Simulation summary

1. SrCaO2 in I41/amd: revTPSS enthalpy of formation -2.86 eV atom⁻¹
2. BaCuZnIn in No. 160: vdW-DF3-opt2 (remark: doubtful: it includes the strain energy of another functional's geometry) enthalpy of formation -0.20 eV atom⁻¹
3. BaSr₃Mg₂P₄ in No. 8: DFT-r2SCAN enthalpy of formation -1.21 eV atom⁻¹
4. HfTaWMo in No. 47: DFT-PBEsol enthalpy of formation 0.00 eV atom⁻¹
5. silver copper sulfide in No. 63: N12 enthalpy of formation -0.07 eV atom⁻¹
6. La₆Zn₄AlGa in No. 139: r²SCAN+SOC enthalpy of formation -0.38 eV atom⁻¹
7. Hf₃MoIr₂ in No. 65: DFT-PBEsol enthalpy of formation -0.71 eV atom⁻¹
8. SrCaPb₂TeSeS₂ in No. 6: DFT (LDA) (remark: doubtful: it includes the strain energy of another functional's geometry) enthalpy of formation -1.25 eV atom⁻¹
9. SnPtTe₄ in No. 74: DFT-PBEsol enthalpy of formation -0.21 eV atom⁻¹
10. PtCu in No. 129: PET-MAD-S 1.6 (machine-learned potential) enthalpy of formation -0.09 eV atom⁻¹
11. Ga₂Al₄N₅P in No. 156: optB88-vdW (remark: doubtful: it includes the strain energy of another functional's geometry) enthalpy of formation -1.03 eV atom⁻¹
12. In₃Ga₂P₂Sb₃ in No. 160: r²SCAN+SOC (remark: doubtful: it includes the strain energy of another functional's geometry) enthalpy of formation -0.21 eV atom⁻¹
13. ordered Mg₀.₆Zn₀.₄Se in No. 166: DFT-HSE06 enthalpy of formation -1.05 eV atom⁻¹
14. WRuCoPd in No. 47: DFT (LDA) (remark: doubtful: it includes the strain energy of another functional's geometry) enthalpy of formation 0.03 eV atom⁻¹
15. TiRh₄Al₃ in No. 139: DFT-PBEsol enthalpy of formation -1.04 eV atom⁻¹
16. BeMg₃Te₄ in No. 215: DFT-r2SCAN enthalpy of formation -0.87 eV atom⁻¹
17. In₃Bi₂ in No. 164: r²SCAN+SOC enthalpy of formation 0.03 eV atom⁻¹
18. TiNi₄Ga in No. 216: DFT-PBEsol enthalpy of formation -0.36 eV atom⁻¹
19. HfZrSnN in No. 187: DFT-HSE06 (remark: doubtful: it includes the strain energy of another functional's geometry) enthalpy of formation -1.12 eV atom⁻¹
20. ZrTi3C4 in Pmmm: DFT-HSE06 enthalpy of formation -0.95 eV atom⁻¹
21. Mg₃AgGa₂Al₃ in No. 189: r²SCAN+SOC enthalpy of formation -0.13 eV atom⁻¹
22. La2LuNi2 in Cmmm: DFT-HSE06 enthalpy of formation -0.26 eV atom⁻¹
23. Na₂LaBiSe₃S in No. 6: DFT-PBEsol enthalpy of formation -1.24 eV atom⁻¹
24. RbCuO in No. 139: DFT-PBEsol enthalpy of formation -0.95 eV atom⁻¹
25. HfPt₂Se₆ in No. 148: vdW-DF3-opt2 enthalpy of formation -0.62 eV atom⁻¹
26. La7Tl in Fm-3m: DFT-HSE06 (remark: doubtful: it includes the strain energy of another functional's geometry) enthalpy of formation -0.09 eV atom⁻¹
27. KBiTe₂ in No. 160: DFT (LDA) enthalpy of formation -0.60 eV atom⁻¹
28. La₂Co₄B₂SiGe in No. 38: DFT-HSE06 enthalpy of formation -0.32 eV atom⁻¹
29. Ti₅Pt in No. 65: DFT-HSE06 enthalpy of formation -0.36 eV atom⁻¹
30. Mn2AlSi in I4mm: OFR2 enthalpy of formation -0.24 eV atom⁻¹
31. Ti₃C₂ in No. 160: DFT-PBEsol enthalpy of formation -0.78 eV atom⁻¹
32. NaRhTe2 in P-3m1: PET-OMat-S (machine-learned potential) enthalpy of formation -0.59 eV atom⁻¹